First-principles data

Task: estimate the HSE06 hybrid DFT result for PtTeSe (Pmn21).
Answer: calculated E_gap 0.00 eV

Task: estimate the DFT (PBEsol) result for Ge7STe6 (R-3m).
Answer: mean atomic volume 24.7 Å³/atom